According to r2SCAN+rVV10 with HSE06 band edges, cubic GaSb(100)/tetragonal MgSiAs₂(101) has a valence offset (film less substrate) of 1.04 eV and a conduction offset (film less substrate) of -0.10 eV.
According to a dielectric-dependent hybrid + SOC, a KSbO₃/LaAlₓSc₁₋ₓO₃ (x = 0.75) heterostructure, strained to NdGaO₃ (001) (remark: this method failed a lab check: barrier for electrons) has an electron barrier from the first layer into the second of 4.635 eV.
According to r2SCAN+rVV10, a film of tetragonal ZnP₂(001) on SiC(100) [F4̄3m] has a shortest distance across of 1.70 Å.
According to r²SCAN, Ti₃Nb deposited on a-HfO₂ (remark: a learned potential made the glass) has a work function of the parted electrode of 3.691 eV and a unrelaxed work of separation of 4.022 J/m².
According to dielectric-dependent PBE0, the a-TbO₀.₉₁N₀.₃₉/GaAs insulator-semiconductor interface (remark: a learned potential made the glass; this method failed its lab check; 4f levels left out) has a calculated insulator gap of 3.197 eV.
At the r2SCAN+rVV10 level, R-3m GeSb2Te4(0001) on P-3m1 HfS2(0001) shows a work of separation of 0.26 J/m², a shortest distance across of 3.55 Å and an interface dipole of -0.63 eV.
At the r²SCAN level, Nb₅Si₃/Si(001), with As segregation shows an interface energy of 1.44 J/m².
According to r2SCAN+rVV10, orthorhombic perovskite-type SrHfO₃(001) covered by Au(111) (remark: this method failed a lab check: a work of adhesion's change between two substrates) has a work of separation of 0.85 J/m², a work of adhesion (at most twice the metal's surface energy) of 0.85 J/m² and a contact angle of 108 degrees.
According to r2SCAN+rVV10, a film of orthorhombic Rh₂O₃(100) on anti-PbCl2-type Cs₂S(100) has a work of separation of 0.92 J/m², a shortest distance across of 2.62 Å and an interface dipole of 3.15 eV.
At the r2SCAN+rVV10 level, a film of tetragonal Ba₂TiSi₂O₈(100) on orthorhombic Bi₂GeO₅(110) shows a work of separation of 0.90 J/m², a shortest distance across of 2.27 Å and an interface dipole of 0.49 eV.
According to r2SCAN+rVV10 with HSE06 band edges, hexagonal SrIn₂P₂(0001)/rhombohedral KLaTe₂(0001) has a valence offset (film less substrate) of -0.39 eV and a conduction offset (film less substrate) of -1.34 eV.
At the dielectric-dependent PBE0 level, the a-La₀.₆Ba₀.₄O₁.₃/4H-SiC insulator-semiconductor interface (remark: a learned potential made the glass) shows a calculated insulator gap of 4.511 eV.
According to r²SCAN, Zr₅Si₃/Si(001), with Sn segregation has an interface energy of 0.92 J/m².
At the r2SCAN with hybrid band edges level, the a-Y₀.₆Si₀.₄O₁.₇/4H-SiC insulator-semiconductor interface (remark: a learned potential made the glass) shows a hole barrier of 2.441 eV.
At the a dielectric-dependent hybrid + SOC level, a β-(AlₓGa₁₋ₓ)₂O₃ (x = 0.125)/β-AlGaO₃ heterostructure, strained to β-Al₀.₂₅Ga₁.₇₅O₃ (2̄01) (remark: this method failed a lab check: barrier for holes) shows a hole barrier from the first layer into the second of 0.126 eV.
According to r2SCAN+rVV10, Al-terminated 312 MAX-type Ti₃AlC₂(0001) covered by Ti(0001) has a spacing of 2.27 Å.